First-principles data

| Crystal | Symmetry | System | Method | Remark | Result |
|---|---|---|---|---|---|
| monoclinic Ca₄PBr₅ | C2/m | - | PET-OMat-S (machine-learned potential) | without LO-TO splitting | highest zone-center phonon frequency 270 cm⁻¹ |
| CsCuC2 | P4/mmm | - | DFT (PBEsol) | - | formation energy 0.37 eV per atom |
| rhombohedral Mg₂HgZn₂Te₅ | R3m | - | PET-OMAD-S (machine-learned potential) | - | volume 31.4 Å³ per atom |
| Sr2CaNi3Si6 | C2/m | - | rVV10 | doubtful: it includes the strain energy of another functional's geometry | energy of mixing from SrNiSi2 and CaNiSi2 in the R-3m structure 5.062 meV/atom |
| hexagonal Ti₂S | P6₃/mmc | - | DFT (PBEsol) | - | elastic constant C33 290.4 GPa; elastic constant C44 97.73 GPa; Poisson's ratio (Hill average) 0.269; longitudinal speed of sound in a polycrystal 7.183 km/s; transverse speed of sound in a polycrystal 4.039 km/s; elastic Debye temperature 536.4 K |
| rhombohedral In₃GaPSb₃ | R3m | - | DFT (r2SCAN) | - | lattice constant a 4.446 Å; lattice constant c 43.71 Å; density 5.395 g/cm³; mean distance to the nearest neighbour 2.669 Å |
| tetragonal Ta₅MoPt₂ | P4̄m2 | - | DFT (PBEsol) | - | volume 16.6 Å³ per atom |
| tetragonal Ca₃PbS₄ | P4/mmm | P = 4 GPa | PET-OMAD-S (machine-learned potential) | - | volume 22.0 Å³ per atom |
| triclinic AlPS₂Se₂ | P1 | - | DFT-LDA | - | calculated band gap 1.62 eV |
| hexagonal Sr₂PdAl₂Ga | P6̄m2 | - | vdW-DF2 | - | calculated band gap 0.00 eV |
| tetragonal Ti₃WRu₄ | P4/mmm | - | PET-OMat-S (machine-learned potential) | - | shear modulus (Hill average) 106.3 GPa; Young's modulus (Hill average) 276.1 GPa; elastic constant C11 394.5 GPa; elastic constant C12 130.8 GPa; elastic constant C13 161.6 GPa; elastic constant C33 356.1 GPa |
| WMn2Pt | P4/mmm | +1.6% uniaxial strain along [110] | DFT (PBEsol) | - | lowest optical phonon at the zone centre (negative if imaginary) 112.3 cm⁻¹ |